Compound & Symmetry & System & Theory & Result \\
\hline
NaEuAsS4 & Ama2 & 300 K & r2SCAN & lattice thermal conductivity (a) 0.54 W/(m K); lattice thermal conductivity (b) 0.63 W/(m K); lattice thermal conductivity (c) 0.56 W/(m K) \\
Ba3Te2Se & P-3m1 & 300 K & r²SCAN+rVV10 & lattice thermal conductivity (a) 4.9 W/(m K); lattice thermal conductivity (b) 4.9 W/(m K); lattice thermal conductivity (c) 5.6 W/(m K) \\
V7S8 & P-1 & 600 K & r2SCAN & lattice thermal conductivity 4.3 W/(m K); isotopically pure lattice thermal conductivity 4.3 W/(m K); lattice thermal conductivity in 100 nm grains 3.2 W/(m K); lattice thermal diffusivity 1.7 mm²/s; isochoric heat capacity 2.47 MJ/(m³ K); heat capacity weighted anharmonic linewidth percent of frequency 1.9 \\
Ca2ZrSnO6 & R3 & 300 K & r2SCAN & lattice thermal conductivity 7.7 W/(m K); isotopically pure lattice thermal conductivity 7.7 W/(m K); lattice thermal conductivity in 100 nm grains 4.9 W/(m K); lattice thermal diffusivity 3.0 mm²/s; isochoric heat capacity 2.54 MJ/(m³ K); heat capacity weighted anharmonic linewidth percent of frequency 2.1 \\
YbBi2O4I & P4/mmm & 600 K & r2SCAN & lattice thermal conductivity (a) 3.9 W/(m K); lattice thermal conductivity (b) 3.9 W/(m K); lattice thermal conductivity (c) 0.82 W/(m K) \\
RhRuF6 & R-3 & at 600 K & r2SCAN & lattice thermal conductivity (a) 7.8 W/(m K); lattice thermal conductivity (b) 7.8 W/(m K); lattice thermal conductivity (c) 12 W/(m K) \\
Gd2TeS2 & P-3m1 & at 600 K & r²SCAN+rVV10 & lattice thermal conductivity (a) 1.7 W/(m K); lattice thermal conductivity (b) 1.7 W/(m K); lattice thermal conductivity (c) 1.9 W/(m K) \\
KCr(SO4)2 & P-3 & 300 K & r²SCAN+U & lattice thermal conductivity (a) 3.0 W/(m K); lattice thermal conductivity (b) 3.0 W/(m K); lattice thermal conductivity (c) 0.68 W/(m K) \\
YSiBO5 & P3_1 & 600 K & r2SCAN & lattice thermal conductivity 2.4 W/(m K); isotopically pure lattice thermal conductivity 2.4 W/(m K); lattice thermal conductivity in 100 nm grains 2.2 W/(m K); lattice thermal diffusivity 0.72 mm²/s; isochoric heat capacity 3.35 MJ/(m³ K); heat capacity weighted anharmonic linewidth percent of frequency 3.6 \\
AlCrS3 & Pnma & 600 K & r2SCAN & lattice thermal conductivity 10 W/(m K); isotopically pure lattice thermal conductivity 10 W/(m K); lattice thermal conductivity in 100 nm grains 6.5 W/(m K); lattice thermal diffusivity 5.4 mm²/s; isochoric heat capacity 1.92 MJ/(m³ K); heat capacity weighted anharmonic linewidth percent of frequency 1.2 \\
Mg2TiSiN4 & Pmn2_1 & 600 K & r2SCAN & lattice thermal conductivity (a) 23 W/(m K); lattice thermal conductivity (b) 18 W/(m K); lattice thermal conductivity (c) 24 W/(m K) \\
Li4Sr3Si2N6 & C2/m & 300 K & r2SCAN & lattice thermal conductivity 3.1 W/(m K); isotopically pure lattice thermal conductivity 3.1 W/(m K); lattice thermal conductivity in 100 nm grains 2.5 W/(m K); lattice thermal diffusivity 1.3 mm²/s; isochoric heat capacity 2.46 MJ/(m³ K); heat capacity weighted anharmonic linewidth percent of frequency 2.8 \\
NiScGaO4 & Imma & 600 K & r²SCAN+U & lattice thermal conductivity (a) 13 W/(m K); lattice thermal conductivity (b) 14 W/(m K); lattice thermal conductivity (c) 12 W/(m K) \\
CuAuSe2S2 & P2_1/m & 600 K & r2SCAN & lattice thermal conductivity (a) 1.2 W/(m K); lattice thermal conductivity (b) 2.7 W/(m K); lattice thermal conductivity (c) 3.1 W/(m K) \\
chalcopyrite-type ZnGeP2 & - & 600 K & r2SCAN & lattice thermal conductivity (a) 18 W/(m K); lattice thermal conductivity (b) 18 W/(m K); lattice thermal conductivity (c) 18 W/(m K) \\
Al2CS & P-4m2 & 300 K & r2SCAN & lattice thermal conductivity 93 W/(m K); isotopically pure lattice thermal conductivity 95 W/(m K); lattice thermal conductivity in 100 nm grains 40 W/(m K); lattice thermal diffusivity 47 mm²/s; isochoric heat capacity 1.99 MJ/(m³ K); heat capacity weighted anharmonic linewidth percent of frequency 0.29 \\
orthorhombic LaYbO3 & Pnma & 300 K & r2SCAN & lattice thermal conductivity 2.9 W/(m K); isotopically pure lattice thermal conductivity 2.9 W/(m K); lattice thermal conductivity in 100 nm grains 2.0 W/(m K); lattice thermal diffusivity 1.2 mm²/s; isochoric heat capacity 2.39 MJ/(m³ K); heat capacity weighted anharmonic linewidth percent of frequency 4.3 \\
Y2O2Se & P-3m1 & 600 K & r2SCAN & lattice thermal conductivity (a) 7.3 W/(m K); lattice thermal conductivity (b) 7.3 W/(m K); lattice thermal conductivity (c) 6.4 W/(m K) \\
FeSc(AsO4)2 & I-4m2 & 300 K & r²SCAN+U & lattice thermal conductivity 3.4 W/(m K); isotopically pure lattice thermal conductivity 3.4 W/(m K); lattice thermal conductivity in 100 nm grains 2.9 W/(m K); lattice thermal diffusivity 1.2 mm²/s; isochoric heat capacity 2.70 MJ/(m³ K); heat capacity weighted anharmonic linewidth percent of frequency 3.5 \\
Ba2TeSe & R-3m & 600 K & r²SCAN+rVV10 & lattice thermal conductivity (a) 2.4 W/(m K); lattice thermal conductivity (b) 2.4 W/(m K); lattice thermal conductivity (c) 2.8 W/(m K) \\
SnSi2O6 & C2/c & 600 K & r2SCAN & lattice thermal conductivity 6.1 W/(m K); isotopically pure lattice thermal conductivity 6.1 W/(m K); lattice thermal conductivity in 100 nm grains 4.4 W/(m K); lattice thermal diffusivity 2.1 mm²/s; isochoric heat capacity 2.94 MJ/(m³ K); heat capacity weighted anharmonic linewidth percent of frequency 2.6 \\
Rb2Pd3S4 & Fmmm & 300 K & r2SCAN & lattice thermal conductivity 2.2 W/(m K); isotopically pure lattice thermal conductivity 2.3 W/(m K); lattice thermal conductivity in 100 nm grains 1.9 W/(m K); lattice thermal diffusivity 1.4 mm²/s; isochoric heat capacity 1.54 MJ/(m³ K); heat capacity weighted anharmonic linewidth percent of frequency 1.7 \\
SrMgP2O7 & P2_1/c & 300 K & r2SCAN & lattice thermal conductivity (a) 2.5 W/(m K); lattice thermal conductivity (b) 2.4 W/(m K); lattice thermal conductivity (c) 2.1 W/(m K) \\
Cu2InAlSe4 & I-42m & 300 K & r2SCAN & lattice thermal conductivity (a) 5.8 W/(m K); lattice thermal conductivity (b) 5.8 W/(m K); lattice thermal conductivity (c) 5.4 W/(m K) \\
Ga3AlO6 & R-3 & 600 K & r2SCAN & lattice thermal conductivity 6.0 W/(m K); isotopically pure lattice thermal conductivity 6.0 W/(m K); lattice thermal conductivity in 100 nm grains 4.4 W/(m K); lattice thermal diffusivity 1.5 mm²/s; isochoric heat capacity 4.03 MJ/(m³ K); heat capacity weighted anharmonic linewidth percent of frequency 3.7 \\
RbNbOBr4 & C2 & at 300 K & r²SCAN+rVV10 & lattice thermal conductivity 1.2 W/(m K); isotopically pure lattice thermal conductivity 1.2 W/(m K); lattice thermal conductivity in 100 nm grains 1.0 W/(m K); lattice thermal diffusivity 0.85 mm²/s; isochoric heat capacity 1.37 MJ/(m³ K); heat capacity weighted anharmonic linewidth percent of frequency 3.5 \\
Sc2CrVO6 & R3 & 300 K & r²SCAN+U & lattice thermal conductivity 14 W/(m K); isotopically pure lattice thermal conductivity 14 W/(m K); lattice thermal conductivity in 100 nm grains 9.2 W/(m K); lattice thermal diffusivity 4.9 mm²/s; isochoric heat capacity 2.90 MJ/(m³ K); heat capacity weighted anharmonic linewidth percent of frequency 1.3 \\
Ba2Zn2AsPO & Cm & 300 K & r2SCAN & lattice thermal conductivity (a) 2.5 W/(m K); lattice thermal conductivity (b) 3.0 W/(m K); lattice thermal conductivity (c) 2.0 W/(m K) \\
Mg2Ta2O7 & P-1 & 600 K & r2SCAN & lattice thermal conductivity 2.3 W/(m K); isotopically pure lattice thermal conductivity 2.3 W/(m K); lattice thermal conductivity in 100 nm grains 2.1 W/(m K); lattice thermal diffusivity 0.77 mm²/s; isochoric heat capacity 3.01 MJ/(m³ K); heat capacity weighted anharmonic linewidth percent of frequency 6.9 \\
Li16Nb2ON8 & R-3 & 300 K & r2SCAN & lattice thermal conductivity 5.2 W/(m K); isotopically pure lattice thermal conductivity 5.3 W/(m K); lattice thermal conductivity in 100 nm grains 4.1 W/(m K); lattice thermal diffusivity 1.7 mm²/s; isochoric heat capacity 3.07 MJ/(m³ K); heat capacity weighted anharmonic linewidth percent of frequency 3.3 \\
Ba3Si2P4 & C2/c & 300 K & r²SCAN+rVV10 & lattice thermal conductivity (a) 1.4 W/(m K); lattice thermal conductivity (b) 1.1 W/(m K); lattice thermal conductivity (c) 1.3 W/(m K) \\
Na2LiGaAs2 & Cmce & 300 K & r2SCAN & lattice thermal conductivity 2.4 W/(m K); isotopically pure lattice thermal conductivity 2.4 W/(m K); lattice thermal conductivity in 100 nm grains 1.9 W/(m K); lattice thermal diffusivity 1.3 mm²/s; isochoric heat capacity 1.88 MJ/(m³ K); heat capacity weighted anharmonic linewidth percent of frequency 1.7 \\